First-principles data

1. Fm-3m Cu(111)/P-3m1 MgCl2(0001), fit 2: r2SCAN+rVV10 shortest distance across the interface 3.28 Å, interface dipole barrier 0.664 eV
2. P63/mmc La(0001) on Fm-3m BaF2(111): r2SCAN+rVV10 shortest distance across the interface 2.55 Å, interface dipole barrier 1.74 eV
3. Cmcm SrSn(010)/R-3 BaSnF6(01-12), fit 2: r2SCAN+rVV10 shortest distance across the interface 2.29 Å, interface dipole barrier -2.49 eV
4. P4_2/mnm IrO2(101)/P4_2/mnm ZnSb2O6(101), fit 2: r2SCAN+rVV10 shortest distance across the interface 1.89 Å, interface dipole barrier -0.871 eV